Calculated properties

1. Sr2AuO4 (I4/mmm): HISS near-Fermi-level density of states (DOS, window half-width ≈ 0.2 eV) 0.043 states/eV per atom
2. 1T-titanium ditelluride, +1.5% [11̄00]/[112̄0] shear strain: HISS near-Fermi-level density of states (DOS, window half-width ≈ 0.2 eV) 0.257 states/eV per atom, average band velocity magnitude at EF 4.500 10⁵ m/s
3. Y-Ru-Al compound YRuAl (P6̄2m): r2SCAN near-Fermi-level density of states (DOS, window half-width ≈ 0.2 eV) 0.546 states/eV per atom
4. Nb-Ni-Ir-Pt compound NbNiIrPt (Pmmm): r2SCAN near-Fermi-level density of states (DOS, window half-width ≈ 0.2 eV) 0.359 states/eV per atom, average band velocity magnitude at EF 3.660 10⁵ m/s
5. Ta₂MoCN₂ (Pm): HSE06 near-Fermi-level density of states (DOS, window half-width ≈ 0.2 eV) 0.122 states/eV per atom
6. Y3NiAl3Ge2 (P-62m): MS2 near-Fermi-level density of states (DOS, window half-width ≈ 0.2 eV) 0.485 states/eV per atom
7. TaPtSe₃Te (Cm), -3.6% equibiaxial strain in (100): LDA (remark: doubtful: the average over energy may be far from the value at the Fermi level itself, and can even change the other way) near-Fermi-level density of states (DOS, window half-width ≈ 0.2 eV) 0.583 states/eV per atom
8. scandium gallium aluminum germanide Sc₃GaAl₃Ge₂ (P6̄2m): LDA near-Fermi-level density of states (DOS, window half-width ≈ 0.2 eV) 0.417 states/eV per atom